DFT results

We ran HSE06 + one-dimensional multiphonon theory on the oxygen vacancy in hafnon (hafnium silicate) (M_tot = 0 μ_B at q = +2, M_tot = 1 μ_B at q = +1) (remark: one charge is never the lowest (negative U); one vibration describes it poorly; other routes probably dominate; depends on where the coupling is taken; such values missed their lab check badly, and real capture can be far faster) and found that its direct NMP hole capture cross section, 450 K, charge state +1 is 1.1e-22 cm², its hole capture coefficient Cp at 300 K by direct multiphonon capture, initial charge state +1 is 9.5e-17 cm³/s and its local Arrhenius activation energy of the cross-section for capturing a hole at charge +1, near 300 K is 0.12 eV.

We ran HSE06 + one-dimensional multiphonon theory on S on Si's site in 4H-SiC (P63mc) (on the quasi-cubic site of Si, net spin 1 μB at charge +1 and 0 μB at charge 0) (remark: the same atoms are lower as another defect; other routes probably dominate; such values missed their lab check badly, and real capture can be far faster) and found that its direct NMP hole capture cross section, 450 K, charge state 0 is 5.2e-24 cm², its hole capture coefficient Cp at 300 K by direct multiphonon capture, initial charge state 0 is 1.2e-17 cm³/s and its local Arrhenius activation energy of the cross-section for capturing a hole at charge 0, near 300 K is 0.06 eV.